Computed values

Ba2Si5N8 (Pmn2_1), Si_i center, at the chemical potential limit most favorable to the defect
functional: r2SCAN with HSE06 band edges
remark: further charges may be stable
defect formation energy at the valence band maximum (q = +4): -2.14 eV
defect formation energy at the valence band maximum (q = +3): -0.27 eV
defect formation energy at the valence band maximum (q = +2): 0.87 eV

monoclinic perovskite bismuth scandium oxide, Zr_Sc center, site 4e, (x, y, z) = (0, 0.25, 0.25), μ limit with the lowest defect E_form
functional: r2SCAN with HSE06 band edges
defect formation energy at the valence band maximum (q = 0): 1.22 eV